DFT results

According to r2SCAN on r2SCAN+rVV10 geometries, a Sn atom (bonded to 4 N) of intact adsorbed Sn(NMe2)4 on F-terminated α-cristobalite SiO₂(101) (4.9 F/nm²) (adsorbed at an areal density of 0.61/nm²) has a ground-state partial charge on Sn from Bader analysis of 2.06 e, a Bader charge on core-ionised Sn, counting the hole's positive charge of 2.25 e and an adsorbate's uptake of Bader electrons in response to core ionisation (overstates the charge transfer) of 0.08. At the r2SCAN meta-GGA level, Sn migration by the vacancy mechanism in TaC [Fm-3m] (on C's site, paired with a vacancy of C) shows a tin Bader net charge in the minimum-energy state of -0.66 e, a magnetic moment of Sn in the lowest-energy state of 0 μ_B, a relaxation volume in the lowest-energy state of 16.4 Å³, a d_min(Sn-Ta) in the lowest-energy configuration of 2.52 Å and a d_min(Sn-C) in the lowest-energy configuration of 3.05 Å.